Calculated properties

1. Ga<sub>3</sub>Ni<sub>2</sub>Mn (space group P4/mmm), (110) facet, 7.7 Å film: DFT (PBEsol) (remark: doubtful) electronic density of states near the Fermi level (within about 0.2 eV) 0.468 states/eV per atom
2. Ag<sub>2</sub>PtMg<sub>6</sub> (space group P-3m1), (10-10) facet, 16.2 Å film: HSE06 hybrid DFT (remark: doubtful: the cells may differ in a second way, such as a distortion that only some of them made, so their differences needn't come from the stated change) work function φ 3.6 eV
3. Cu<sub>4</sub>NiCa (space group P-6m2), neutral Ca self-interstitial, 36-atom cell, from the pure elements: DFT (PBEsol) formation energy 2.5 eV
4. Ag2Al (space group P-62m): WC electronic density of states near the Fermi level (within about 0.4 eV) 0.268 states/eV per atom
5. GaZnAg<sub>3</sub>Mg (space group P2<sub>1</sub>/m), neutral Ag on the Zn site, 36-atom cell: r2SCAN meta-GGA electronic density of states near the Fermi level (within about 0.4 eV) 0.249 states/eV per atom
6. BiAu<sub>2</sub>Pd<sub>2</sub> (space group P4/mbm), (100) facet, 10.8 Å film: DFT (PBEsol) electronic density of states near the Fermi level (within about 0.2 eV) 0.479 states/eV per atom
7. Mo2C (space group Pnnm), (001) surface, 10.5 Å film: HSE06 hybrid DFT electronic density of states near the Fermi level (within about 0.2 eV) 0.556 states/eV per atom
8. Ga<sub>2</sub>Au<sub>8</sub>Sc (space group C2/m): DFT (PBEsol) atomic volume 17 Å^3/atom
9. GaLa<sub>5</sub>Se<sub>4</sub> (space group I4/m), N dopant on a Se site, 1 in 12: HSE06 hybrid DFT electronic density of states near the Fermi level (within about 0.4 eV) 0.307 states/eV per atom
10. ceria (CeO2) (space group Fm-3m), (111) surface, 15.6 Å film: MACE-MPA-0 (machine-learned potential) surface energy per unit area 0.6 J m⁻²; vs expt.: CeO2 (Fm-3m): mean surface energy = 0.86 J/m² (surface enthalpy, hydrated surface, averaged over facets, calorimetry on nanoparticles)
11. PtSn<sub>4</sub>S<sub>10</sub> (space group P-3m1), Se dopant on a S site (site 3 of 5), 1 in 30: MACE-MPA-0+D3(BJ) (machine-learned potential) energy of substitution 0.2 eV
12. manganese aluminum (space group Pm-3m), Be dopant on a Mn site, 25% Be: r2SCAN meta-GGA electronic density of states near the Fermi level (within about 0.4 eV) 0.466 states/eV per atom, spin polarization near the Fermi level -54.02 %, total spin moment per cell 9.289 μ_B, highest spin moment of any atom 3.228 μ_B
13. AlIn<sub>3</sub>Ag<sub>4</sub>Sr<sub>2</sub> (space group P-4m2), neutral Al on the Ag site (site 3 of 3), 30-atom cell, from the pure elements: HSE06 hybrid DFT (remark: doubtful: it includes the strain energy of another functional's geometry) formation energy -0.1 eV
14. Fe2ZnAl (space group I-4m2), (100) surface, 3.6 Å film: PET-OMat-S (machine-learned potential) surface energy per unit area 1.6 J m⁻²
15. rubidium calcium hydride (space group Pm-3m), Y dopant on a Ca site, 7.14% Y: HLE17 (remark: doubtful) total spin moment per cell 1 μ_B
16. VTa<sub>3</sub>Hf<sub>2</sub>C<sub>6</sub> (space group C2/m), (100) facet, 9.4 Å film: HSE06 hybrid DFT electronic density of states near the Fermi level (within about 0.2 eV) 0.298 states/eV per atom
17. MnMoSc<sub>2</sub> (space group P4mm), (110) facet, 6.4 Å film: r2SCAN+rVV10 work function φ 3.6 eV
18. ordered In<sub>0.5</sub>Ga<sub>0.5</sub>Se (space group C2/m), atomically thin sheet, 1 layer: HSE06+D3 electron affinity (EA) 3.8 eV
19. InIr (space group C2/m), (010) facet, 8.9 Å film: HSE06 hybrid DFT theoretical band-gap energy 0.0 eV
20. CdHg2S2Se (space group Cmc21): HSE06 hybrid DFT formation energy -0.4 eV/atom
21. anti-ThCr2Si2-type BiLa<sub>2</sub>O<sub>2</sub>, B dopant on an O site, 1 in 10: DFT (PBEsol) energy of substitution 8.2 eV
22. Pd2BiTe3 (space group P-3m1), I substituting for Te, 1 in 18: r2SCAN+SOC (remark: doubtful: it includes the strain energy of another functional's geometry) energy of substitution 0.2 eV
23. Sn<sub>2</sub>Ge<sub>5</sub> (space group P-1), Si dopant on a Ge site (site 2 of 5), 1 in 20: r2SCAN meta-GGA electronic density of states near the Fermi level (within about 0.4 eV) 0.055 states/eV per atom
24. NiPd<sub>2</sub>Sb<sub>6</sub> (space group P-31m): MACE-MPA-0 (machine-learned potential) (remark: without LO-TO splitting) highest phonon wavenumber at q = 0 (without LO–TO splitting) 195 cm⁻¹
25. CuNbTe<sub>2</sub> (space group P2<sub>1</sub>/m), (001) facet, 6.9 Å film: DFT (PBEsol) work function φ 4.2 eV
26. ErSCl (space group Pmmn), sheet, 2 layers: r2SCAN+D3(BJ) ionization energy 6.9 eV
27. Cu<sub>4</sub>Co, thin film exposing the (0001) face, about 10 Å thick ({111} on the underlying cubic axes): DFT (PBEsol) electronic density of states near the Fermi level (within about 0.2 eV) 0.563 states/eV per atom, spin polarization near the Fermi level -37.05 %, highest spin moment of any atom 1.488 μ_B
28. Cu4Zn2Si2TeSe7 (space group P1): HSE06 hybrid DFT D<sub>calc</sub> 5.249 g/cm³, avg. NN distance r<sub>NN</sub> 2.361 Å, lattice constant a 6.852 Å, lattice parameter b 6.855 Å, cell length c 7.996 Å, average distance from Te to its 4 nearest neighbors 2.559 Å
29. CoRu<sub>5</sub>Sc<sub>6</sub> (space group Immm), (001) facet, 20.0 Å film: DFT (PBEsol) surface energy per unit area 2.1 J m⁻²
30. C54 titanium digermanide (space group Fddd), (001) facet, 10.9 Å film: WC (remark: doubtful: it includes the strain energy of another functional's geometry) surface energy per unit area 1.7 J m⁻²
31. Ga<sub>3</sub>Co<sub>4</sub>Hf<sub>2</sub> (space group C2/m), (010) facet, 8.6 Å film: HSE06 hybrid DFT (remark: doubtful: it includes the strain energy of another functional's geometry) surface energy per unit area 1.7 J m⁻²
32. K<sub>2</sub>N<sub>2</sub>F (space group P-1), C dopant on a N site, 1 in 14: DFT (PBEsol) (remark: doubtful: the cell isn't fully relaxed) energy of substitution 0.1 eV